CH2OH adsorbed on Ru(10-15) precovered with 1.8 PhEt per nm², 1.69 nm² cell, PhEt: ethylbenzene by rev-vdW-DF2 => shortest bond from adsorbate C to surface Ru 2.15 Å, shortest bond from adsorbate H to surface Ru 1.89 Å, longest C-H bond length within the adsorbate 1.19 Å, C-O bond length within the adsorbate 1.42 Å, O-H bond length within the adsorbate 0.99 Å